Computed values

We ran PBE0-D3(BJ)//ωB97X-D3(BJ) on the gas-phase ion-pair formation e⁻ + NBr2 → NBr⁺ + Br⁻ + e⁻ (remark: not checked against measurements) and found that its thermodynamic threshold (T = 0 K) is 8.96 eV. When the reaction IrH(CO)4(g) → Ir(s) + 4 CO(g) + 1/2 H2(g) is calculated with rev-vdW-DF2 (remark: this method missed its lab check, putting depositions too far uphill), the electronic energy of reaction is 2.59 eV, the Δ_rG at 200 °C, p_i = 1 bar for every gas is 0.12 eV, the Δ_rG at 300 °C, p_i = 1 bar for every gas is -0.35 eV and the Δ_rG at 400 °C, p_i = 1 bar for every gas is -0.81 eV. We ran optB88-vdW on rev-vdW-DF2 geometries on an ordered monolayer of the phosphonic acid C18H39O3P (R-PO(OH)2 → RPO3H* + H*, R = octadecyl, H* on a surface anion) on bare rutile SnO2(110) (remark: this kind of calculation missed its lab check; sensitive to the slab's thickness; at one density or more, not every molecule is bonded to the surface; at one density or more, protons moved, so the layer isn't quite the equation's product; at one density or more, a proton has passed between the heads, so the equation gives their average form) and found that its SAM packing density with the lowest energy per adsorbate (2.33 vs 3.11 vs 4.66) is 2.33 molecules/nm². We ran transition-state theory on HSE06-D3(BJ)//r2SCAN+rVV10 on the reaction O-H* + Ru(tmm)(CO)3 → O-Ru(CO)3(tmm·H)* (Ru(tmm)(CO)3 = tricarbonyl(trimethylenemethane)ruthenium) at a full inhibitor layer of acetic acid (bound by AcOH + OH* → C2H3O2* + H2O; 5.4 per nm²) on amorphous Al2O3 with 7.2 OH/nm² (1.11 nm² cell, gas at 10 Pa) (remark: not checked against measurements; a surface atom is drawn up, over an unknown barrier; from a constrained structure, not a true saddle; one patch of a glass that a learned potential made; the reference layer relaxed to a lower form; the slab has a lower form; with estimated vibrations) and found that its log10(k/s⁻¹) from the adsorbed state at 250 °C is -27.8. When one Hf atom on free-standing monolayer 1H-MoSe2 with one Se vacancy in the upper face is calculated with rev-vdW-DF2 on r2SCAN+rVV10 geometries (remark: the same calculation in r2SCAN+rVV10 missed its lab check), the E_ads at the most favorable site, referenced to the isolated atom, positive for binding is 6.64 eV and the energy change from an adatom on the pristine sheet to the most stable site is -4.54 eV. We ran RPBE//rev-vdW-DF2 on BH2N(CH3)2 adsorbed on Mo(111) (remark: the same calculation in rev-vdW-DF2 missed its lab check on binding energies) and found that its ΔG of adsorption at 200 °C and a pressure of 10 Pa, harmonic adsorbate model is 0.50 eV, its ΔG of adsorption at 300 °C and a pressure of 10 Pa, harmonic adsorbate model is 0.77 eV and its ΔG of adsorption at 400 °C and a pressure of 10 Pa, harmonic adsorbate model is 1.04 eV. When CH3CH2O on Cp-precovered Ru(0001) (1.9 Cp/nm²) (1.59 nm² cell) is calculated with RPBE//rev-vdW-DF2 (remark: the same calculation in rev-vdW-DF2 missed its lab check on clean surfaces; the clean surface's cell may differ in width), the ΔE_ads relative to the clean surface (positive = weaker adsorption) is 0.33 eV. We ran PBEsol on rescaled r2SCAN geometries (VASP) on Se substituting for Ge at the I3-type (T2) stacking fault on the (0001) plane of hexagonal Ge [P63/mmc, #194] (charge 0, relative to its site in the bulk) (remark: not checked against measurements) and found that its E_seg (hexagonal stacking, 1.2 Å from the fault midplane) is 0.094 eV and its E_site at d = 2.1 Å from the fault center (cubic layer) is 0.047 eV. When the reaction CH3O* → CH3* + O* on Si-terminated tetragonal WSi2(112) is calculated with optB88-vdW//rev-vdW-DF2 (remark: the same calculation in rev-vdW-DF2 missed its lab check; the surface itself rearranges), the activation energy (E_a) relative to the adsorbed reactant state is 1.93 eV. We ran HSE06 on 12.5 cat.% Si-doped tetragonal HfO2 (P42/nmc), dopants filling adjacent cation planes in turn normal to the polar-phase c axis (stress-free, Hf28Si4O64 cell) (remark: not checked against measurements; the tetragonal cell is distorted, and is tetragonal only on average) and found that its average high-frequency dielectric constant ε_∞ is 4.27. We ran PBEsol on r2SCAN+rVV10 geometries on La_Hf–V_O at the head-to-tail 90° (011) DW in o-HfO2 (Pca21) (a twin that exchanges b and c, by the operation (a,c,b), charge +1, defect at (0.5, 0, 0.5) and (0.25, -0.25, 0.75) of the non-polar parent's cell, 3-fold O site, one defect per 74 Å² of wall) (remark: not checked against measurements; the periodic cell distorts the wall's potential step; uncorrected for its images' field, which can attract the wall) and found that its energy difference between the two domains (absolute value) is 0.271 eV. We ran PBEsol on HSE06 geometries on the point defect N(O) in tetragonal ZrSiO4 [I41/amd, #141] (charge 0, spin 1/2, about Cs symmetry, nucleus: Zr with 7 O at 2.13 to 2.33 Å and 1 N at 2.28 Å, 2.28 Å from the atom with the most spin) (remark: the isotropic part lacks core polarization) and found that its anisotropic component (A∥ − A_iso)/2 of the ⁹¹Zr hyperfine tensor is 0.42 MHz. We ran r2SCAN+rVV10//rev-vdW-DF2 on the reaction CNH2* → NH2* + C* on N/Ti-terminated TiN(100) (remark: not checked against measurements) and found that its reaction energy for separately adsorbed reactants and products is -0.15 eV. We ran ωB97M-V/SMD//B3LYP-D4 with no outer waters on [Ge(H3SiO4)(OH)3] (solvent: water) (tetrahedral, singlet, ligand bound by 1 O, protonated at O ×3; ligand, in any protonation state: silicate) and found that its Wiberg bond order between germanium and the coordinating oxygen of the ligand is 0.73, its WBI_min(Ge–OH) is 0.77 and its greatest Wiberg bond index from Ge to a hydroxido ligand is 0.79. When an isolated system of one neutral zirconium atom and one neutral xenon atom (lowest electronic state found, head-on collision, by centre-of-mass energy) is calculated with scalar-relativistic CCSD(T) (remark: not checked against measurements), the minimum approach distance at an energy of 1000 eV is 0.709 Å and the minimum approach distance at an energy of 3000 eV is 0.505 Å. When the Ni(NH2)⁻ + I dissociation channel of electron attachment to an isolated NiI(NH2) molecule is calculated with PBE0-D3(BJ)//ωB97X-D3(BJ) (remark: not checked against measurements; a ground state's spin is unsure), the thermodynamic threshold (T = 0 K) is 2.32 eV. We ran r²SCAN on an O atom (bonded to 1 In and 2 Ga; 2.28 Å from the defect) at an O vacancy holding one H (charge +1; as H on metal; the missing O was bonded to 2 In and 1 Ga; nearest metals Ga at 1.8 Å, In at 2.3 Å, In at 2.4 Å, Ga at 3.3 Å and Zn at 3.4 Å) in InGaZnO4 in a low-density amorphous state at 4.75 g/cm³ (remark: not checked against measurements; a learned potential made the glass; without the cell's charged background, about 0.2 eV higher per unit of positive charge; with the core hole its sign may differ) and found that its O 1s binding energy shift in the initial-state approximation, relative to the O mean in the pristine film is 0.81 eV and its initial-state O 1s core-level binding energy shift relative to the same atom in the defect-free structure is 0.59 eV. We ran LDA on a perovskite cell of 8 SrTiO3 units with 4 of its strontium atoms replaced by calcium (one quasi-random cell, (001) film at 0% biaxial strain, space group Pm, pseudocubic axes a ≤ b) (remark: the same calculation in PBEsol on the r2SCAN+rVV10 structure missed its lab check; for one orientation of the dopants) and found that its optical dielectric constant along the a axis is 5.83, its b-axis optical permittivity is 6.14 and its cc component of the high-frequency dielectric tensor ε_∞ is 6.20. When a Zn atom (bonded to 4 O at 1.82 to 2.32 Å) in amorphous multicomponent oxide with In, Ga and Zn cations in a mole ratio of 2:1:2 (defect-free, quenched sample 2) is calculated with LAK on r2SCAN geometries (remark: such values missed their lab check; a learned potential made the glass), the ⁶⁷Zn quadrupole coupling C_Q (eQV_zz/h) is -38.9 MHz. We ran r2SCAN+rVV10 on HI on the bare p(2×2)-reconstructed Si(100) surface with buckled dimers (coverage 0.85 per nm², intact) (remark: at best metastable, as a reacted form is lower in r2SCAN+rVV10) and found that its energy cost of deforming the surface to its adsorbed geometry is 0.01 eV, its adsorbate distortion energy is 0.00 eV, its interaction term of the adsorption energy, with adsorbate and surface in their deformed geometries is -0.25 eV, its adsorption energy contribution from nonlocal vdW correlation is -0.13 eV, its ΔZPE_ads is 0.03 eV and its highest harmonic wavenumber of the adsorbate is 2176 1/cm. We ran r2SCAN+rVV10 on one NH3 molecule in amorphous carbon-doped silicon oxide (SiCOH) with a methyl/Si molar ratio of unity (represented by Si22C22O33H66) (at one cell's lowest site, centred 2.28 Å from the nearest atom of the undisturbed glass, closest contact H to H 2.31 Å, at rest) (remark: the glass is a bond-switching model) and found that its harmonic vibrational frequency of the guest's 7th highest mode with the glass atoms frozen is 350 1/cm, its harmonic vibrational frequency of the guest's 8th highest mode with the glass atoms frozen is 250 1/cm, its harmonic vibrational frequency of the guest's 9th highest mode with the glass atoms frozen is 170 1/cm, its harmonic vibrational frequency of the guest's 10th highest mode with the glass atoms frozen is 130 1/cm, its harmonic vibrational frequency of the guest's 11th highest mode with the glass atoms frozen is 120 1/cm and its harmonic vibrational frequency of the guest's 12th highest mode with the glass atoms frozen is 90 1/cm. We ran r2SCAN+rVV10 on one H2 molecule in Si2N2O in non-crystalline form (at one cell's bottleneck, in a ring of 5 Si, 4 N and 1 O atoms, centred 1.87 Å from the nearest atom of the undisturbed glass, closest contact H to N 1.93 Å) (remark: a learned potential made the glass) and found that its jump length across the barrier is 6.3 Å, its maximum host-atom displacement between the endpoints of the migration step is 0.1 Å, its hopping barrier for that one jump from its shallower minimum, using coarser settings is 1.57 eV and its energy barrier for that single jump from its lower-energy side at coarser settings is 1.80 eV. We ran ωB97M-V//ωB97X-D3(BJ) on the gas-phase dissociative ionization e⁻ + Ge(CH2Ph)Cl3 → GeCl3 + CH2Ph⁺ + 2 e⁻ (remark: not checked against measurements) and found that its thermodynamic threshold (T = 0 K) is 10.02 eV. When the reaction Sc(Me-amd)2* + H* → Sc(Me-amd)* + HMe-amd* on Al/Sc-terminated Al3Sc(111) (HMe-amd: N,N'-dimethylacetamidine, Me-amd: N,N'-dimethylacetamidinate) is calculated with rev-vdW-DF2 (remark: this method missed its lab check), the transition-state energy relative to the separately adsorbed reactants is 2.10 eV.